Simulation summary

At the HISS level, Si_Al in theta-Al2O3 (4-fold O-coordinated Al site, mean distance 1.77 Å, total magnetic moment 0 μB for q = +1 and 1 μB for q = 0) (remark: one charge is never the lowest (negative U); such values missed their lab check) shows a vertical optical ionization energy, electron to the conduction band, initial charge state 0 of 3.59 eV and a vertical PL energy, valence band hole captured by the defect at q = 0 of 4.25 eV. According to r²SCAN, F on O's site next to W on In's site in InGaZnO4 (P2/m) (with its cations ordered, on the In site with 6 O neighbours at a mean 2.19 Å and the O site with 1 Ga + 3 In neighbours at a mean 2.15 Å, net spin 1 μB at charge +3 and 2 μB at charge +2) (remark: the pair isn't bound at some charges; such energies were too low in their lab check) has a vertical optical ionization energy, electron to the conduction band, initial charge state +2 of 1.17 eV and a vertical PL energy, valence band hole captured by the defect at q = +2 of 0.62 eV. According to HISS, the (S_O + V_Ga) complex in β-Ga2O3 (C2/m) (Ga site with 4 O neighbours at a mean 1.84 Å and O site with 3 Ga neighbours at a mean 1.91 Å, magnetic moment 0 μ_B at q = -1 and 1 μ_B at q = -2, metastable configuration at q = -1) (remark: the same atoms are lower as another defect; a lower electronic state was found; one charge is never the lowest (negative U); such values missed their lab check) has a vertical optical ionization energy, electron to the conduction band, initial charge state -2 of 4.79 eV. According to r²SCAN, N on O's site next to interstitial H in bixbyite In2O3 (Ia-3) (net spin 1 μB at charge +1 and 0 μB at charge 0, in a metastable form at charge +1) (remark: one charge is never the lowest (negative U); the host also self-traps holes; such energies were too low in their lab check) has a vertical photoionisation energy for hole release from charge state +1 of 0.99 eV. At the HSE06 level, Sb_Hf in ordered Hf0.5Zr0.5O2 (Pc) (net spin moment: 1 μB for charge -2, 0 μB for charge -3, metastable defect configuration for charge -2) (remark: one charge is never the lowest (negative U); the same atoms are lower as another defect; such energies were too low in their lab check) shows a vertical optical ionization energy, electron to the conduction band, initial charge state -3 of 2.15 eV. According to HISS, Y on Ti's site in anatase TiO2 (I41/amd) (net spin 1 μB at charge 0 and 0 μB at charge -1) (remark: the same atoms are lower as another defect; the host also self-traps holes; such values missed their lab check) has a vertical photoionisation energy for hole release from charge state 0 of 3.31 eV. At the HSE06 level, Nb on Hf's site next to interstitial H in monoclinic HfO2 (P21/c) (net spin 1 μB at charge +1 and 0 μB at charge 0, in a metastable form at charge +1) (remark: a lower electronic state was found; such energies were too low in their lab check) shows a vertical optical ionization energy, electron to the conduction band, initial charge state 0 of 5.02 eV. According to r²SCAN, Au_Zr in baddeleyite (ZrO2) (spin-polarized, total moment 1 μB at charge state 0 and 0 μB at charge state -1) (remark: one charge is never the lowest (negative U); the host also self-traps holes; such energies were too low in their lab check) has a vertical photoionisation energy for hole release from charge state 0 of 1.72 eV. At the DD-r2SCAN level, the (Al_Si + V_C) complex in 4H-SiC (on the hexagonal site of Si and the quasi-cubic site of C, magnetic moment 0 μB at charge -1 and 1 μB at charge -2, metastable configuration at charge -1) (remark: the spin is unsure; a lower electronic state was found; such values missed their lab check) shows a vertical optical ionization energy, electron to the conduction band, initial charge state -2 of 0.97 eV and a vertical PL energy, valence band hole captured by the defect at q = -2 of 2.54 eV. According to HISS, Ir_Zn in ZnO (spin-polarized, total moment 2 μB at charge state +1 and 3 μB at charge state 0) (remark: a lower electronic state was found; such values missed their lab check) has a vertical optical ionization energy, electron to the conduction band, initial charge state 0 of 2.39 eV and a vertical PL energy, valence band hole captured by the defect at q = 0 of 1.07 eV. According to HISS, Cl_N in AlN (spin-polarized, total moment 0 μB at charge state 0 and 1 μB at charge state -1) (remark: such values missed their lab check) has a vertical optical ionization energy, electron to the conduction band, initial charge state -1 of 1.53 eV and a vertical PL energy, valence band hole captured by the defect at q = -1 of 5.09 eV. According to HSE06, Zn_Y in cubic Y2O3 (6-fold O-coordinated Y site, mean distance 2.28 Å, total magnetic moment 0 μB for q = -1 and 1 μB for q = -2) (remark: it has rearranged away from the named sites; one charge is never the lowest (negative U); such energies were too low in their lab check) has a vertical optical ionization energy, electron to the conduction band, initial charge state -2 of 1.85 eV.